DFT results

Within r2SCAN, Mg2In2Se5 [P-3m1] is found to have an EPC constant λ at a p-type doping level of 0.1 holes/atom (r2SCAN) of 0.97, a logarithmic average phonon frequency ω_log at 0.1 holes per atom in r2SCAN of 5.6 meV, a superconducting critical temperature Tc at a hole doping of 0.1 per atom (anisotropic theory, r2SCAN) of 4.2 K and a r2SCAN superconducting transition temperature at a doping of 0.1 holes per atom of 4.0 K.
Within r2SCAN, MgCd2S3 [Cmc21] is found to have an EPC constant λ at a p-type doping level of 0.1 holes/atom (r2SCAN) of 0.30, a logarithmic average phonon frequency ω_log at 0.1 holes per atom in r2SCAN of 8.8 meV, a superconducting critical temperature Tc at a hole doping of 0.1 per atom (anisotropic theory, r2SCAN) of 0.0 K and a r2SCAN superconducting transition temperature at a doping of 0.1 holes per atom of 0.0 K.